Computed values

ordered Sn₀.₅Ge₁.₅SiN₄ (space group No. 6), strained +4.5% in shear between [010] and [001] by LAK => calculated smallest valence-to-conduction band gap at the same k-point 2.809 eV
TaZrS₄ (space group No. 10) by PBE+D3(BJ) => average distance from the Zr site to its 6 nearest neighbors 2.546 angstrom
ordered W₀.₅Mo₀.₅S₁.₅Se₀.₅ (space group No. 156), (0001) biaxial strain, ε_∥ = +3%, ε_⊥ = 0 by PBE+D3(BJ) => ⟨d_NN⟩ 2.447 angstrom, minimum first-shell distance around W 2.435 angstrom, maximum first-shell bond length around tungsten 2.436 angstrom
PbSrSn2O6 (space group P4/mmm) by MACE-MPA-0 (machine-learned potential) (remark: without LO-TO splitting) => highest-frequency Γ mode without LO–TO splitting 705 cm⁻¹